Computed values

Task: estimate the vdW-DF-C09 result for the point defect Li_Ge (site 1 of 3) in ordered Sn0.4Ge0.6S0.4Se0.6 (space group Cm) (on 1 of 9 sublattice sites).
Answer: computed gap between the highest occupied and lowest unoccupied levels 0.000 eV

Task: estimate the DFT-r2SCAN result for ZnCdSnGeAs4 (space group P1) (remark: doubtful: the gap is so narrow that the bands may be inverted).
Answer: hole conductivity effective mass (directional harmonic mean) 0.062 m_0

Task: estimate the WC result for Ga16Cd2Ag18Ca9 (space group Cm) (middle impurity pair).
Answer: average DOS within approximately ±0.4 eV of the Fermi level 0.484 states/eV per atom

Q: What does DFT-r2SCAN give for Ru3TiBa4O12 (space group R-3m)?
A: The average DOS within approximately ±0.4 eV of the Fermi level is 0.295 states/eV per atom, the spin polarisation near the Fermi level is -51.56 % and the maximum atom-resolved spin moment is 0.999 μ_B.

Task: estimate the DFT-PBEsol result for GaRhY (space group Pnma).
Answer: average DOS within approximately ±0.4 eV of the Fermi level 0.585 states/eV per atom

Q: What does DFT-r2SCAN give for the point defect Au_Al in AlN (space group F-43m) (on 1 of 16 sublattice sites)?
A: The computed largest E_g near the Fermi energy is 2.728 eV and the computed gap between the highest occupied and lowest unoccupied levels is 0.000 eV.
In experiments on undoped AlN (zinc blende, F-43m), the band gap is 5.34 eV (indirect).

Q: What does DFT-PBEsol give for a (010) slab of NbP2 (space group C2/m) (8.1 Å slab)?
A: The surface formation energy is 2.06 J/m².

Task: estimate the DFT-PBEsol result for GaZn4Au (space group P4/mmm).
Answer: compression modulus 97 GPa

Task: estimate the MS-PBEl result for the neutral point defect Vac_Ti (next to 2 Ge, 8 Si and 4 Ti) in VTi3GeSi7 (space group P2) (supercell size: 36 atoms).
Answer: average DOS within approximately ±0.4 eV of the Fermi level 0.399 states/eV per atom

Q: What does DFT-r2SCAN give for Al6CuRu2 (space group C2/m)?
A: The E_f is -0.53 eV/atom.

Q: What does DFT-PBEsol give for the point defect H_C (4-fold site) in Al6C3N2 (space group R-3m) (on 1 of 9 sublattice sites)?
A: The a is 3.219 Å, the c-axis length is 41.05 Å, the average of the 4 shortest interatomic distances from the doping site is 2.064 Å and the ΔV_atom/V_atom is -0.654 %.

Task: estimate the DFT (LDA) result for ordered CuAlTe0.25Se0.75S (space group P1) (remark: doubtful: it includes the strain energy of another functional's geometry).
Answer: alloy formation enthalpy from the P-4 parent compounds CuAlSeS and CuAlTeS 3.704 meV per atom

Task: estimate the DFT-HSE06 result for a neutral Nb vacancy in YNb2Pd9 (space group P4/mmm) (24-atom cell, from the pure elements) (remark: doubtful: it includes the strain energy of another functional's geometry).
Answer: formation enthalpy 0.62 eV

Q: What does PET-OMAD-S (machine-learned potential) give for the point defect Si_As (site 2 of 2) in B5P2As2Sb (space group R3m) (on 1 of 6 sublattice sites)?
A: The substitution energy is 0.52 eV.

Q: What does DFT-r2SCAN give for a (11-20) slab of LuLaO3 (space group P3m1) (5.6 Å slab)?
A: The ionization energy is 4.12 eV.

Q: What does DFT-HSE06 give for the neutral point defect V_Sr in Al3Ga4ZnSr2 (space group P-4m2) (supercell size: 30 atoms)?
A: The average DOS within approximately ±0.4 eV of the Fermi level is 0.274 states/eV per atom.